DFT results

polar Pca2₁ phase of HfO2 with 6.25 cat.% Al and H on 3.12% of anion sites, zero pressure, single Hf30Al2O62H2 SQS realization, uniform (no nucleation or domain walls) switching through the tetragonal phase / r2SCAN+rVV10 (remark: the tetragonal structure is distorted) / volume per cation site at the transition state 33.01 Å3 / computed energy band gap (at the transition state) 4.8 eV
polar orthorhombic ZrO2 (space group 29) with a cation-site Ce fraction of 12.5%, (111) film, equibiaxial strain -2%, one SQS realization (Zr28Ce4O64), lowest unconstrained path found for polarization switching in 32 f.u. / r2SCAN+rVV10 / volume per cation site at the transition state 34.40 Å3 / computed energy band gap (at the transition state) 2.5 eV